DFT results

Q: What does PBEsol give for Sb_Te in ordered ZnS0.5Te0.5 (#160) (1-in-7 replacement)?
A: The lattice parameter a is 4.012 angstrom, the unit cell dimension c is 20.03 angstrom, the ⟨dNN⟩ (dopant site, 4-fold coordination) is 2.527 angstrom and the relative change in volume per atom is -0.480 %.

Q: What does PBEsol give for Hg_Ga (site 3 of 3) in ordered Ga0.5Al0.5As (#156) (1-in-9 replacement)?
A: The lattice parameter a is 4.013 angstrom, the unit cell dimension c is 19.96 angstrom, the ⟨dNN⟩ (dopant site, 4-fold coordination) is 2.601 angstrom and the relative change in volume per atom is 0.922 %.

Q: What does PBE give for NbSbO5 (#9)?
A: The lattice parameter a is 13.10 angstrom, the lattice constant b is 4.893 angstrom and the unit cell dimension c is 5.517 angstrom.

Task: estimate the PBEsol result for V4ScN5 (#123).
Answer: lattice parameter a 7.031 angstrom and unit cell dimension c 3.033 angstrom